According to DFT (r2SCAN), ScAsSe (P4/nmm, tetragonal) has a formation energy of -1.39 eV/atom.

According to DFT (r2SCAN), Pd2PtCd2In (Pmc21) has a width of the hyperbolic range of photon energy of 0.00 eV, a chroma C* of 11, a lightness L* of 77, a redness a* of 7, a yellowness b* of 8 and a least plasma energy over polarisations of 5.72 eV.

According to DFT (r2SCAN), CuGa2 (Fm-3m, cubic) (spin-orbit: if heavy) has a resistivity at 300 K of a square wire 8 nm wide in r2SCAN, with any correction for spin-orbit coupling of 13.6 μΩ cm.

At the r2SCANh level, titanium oxyfluoride (P4bm, tetragonal) shows a volume of 13.8 Å³/atom.

According to r2SCAN+rVV10, Ag4Bi2O5 (Pnna, orthorhombic) has a theoretical band gap of 0.69 eV.

At the DFT (PBEsol) level, the (1 0 0) facet of ScNiC2 (Amm2, orthorhombic) (nonmagnetic calculation) shows a surface energy of 1.94 J/m2.

At the r2SCAN+rVV10 level, the (0001) facet of KTaSe2 (P63/mmc, hexagonal) shows a work function of 2.23 eV.

According to r2SCANh, of the electrons alone, at long wavelengths, calcium metatantalate (Pmn21, orthorhombic) has a birefringence of 0.047 and a refractive index of 2.138.

At the hybrid DFT (HSE06) level, AlTeI (Pbca, orthorhombic) shows a theoretical least direct gap of 3.74 eV, a density of 3.75 g/cm³ and an energy above competing phases of -17 meV/atom.

According to DFT (r2SCAN), LaYSn2O7 (Imma) has a density of 6.50 g/cm³, an energy above competing phases of 5 meV/atom and a cohesive energy of 5.96 eV/atom.

At the DFT (r2SCAN) level, the (02-21) facet of Ca2MgPd3 (R-3m, rhombohedral) shows a surface energy of 1.03 J/m2.

According to DFT (r2SCAN), MgRu2Ir3 (P4/mmm, tetragonal) has a formation energy of -0.13 eV/atom.